Task: estimate the PBEsol result for SnSiGe5C (Pm).
Answer: E_f 0.32 eV atom⁻¹

Task: estimate the r²SCAN+rVV10 result for W₃Se₄Te₂ (P3̄m1).
Answer: ρ 9.245 g/cm^3, mean NN distance 2.586 Å, cell parameter a 3.370 Å, c lattice constant 20.50 Å and avg. NN distance at the W site (6 neighbors) 2.609 Å

Q: What does MS0 give for GaAl₂N₂P (Cm)?
A: The volume is 13.4 Å3/atom.

Task: estimate the r²SCAN result for Ni2PtAg3Bi6 (R-3) (+1% biaxial strain in the (0001) plane).
Answer: mean density of states in a window of roughly ±0.4 eV centred on EF 0.384 states/eV per atom, strain energy Es 1.740 meV per atom and mean biaxial stress (tension positive) 1.148 GPa